compound  space group  theory  lowest Fermi level attainable by p-type doping, referenced to the VBM [eV]  n-type pinning energy below the CBM [eV]
SnGe4  I41/a  the study of doping limits (r²SCAN+rVV10, against HSE06's band edges)  -1.50  -0.60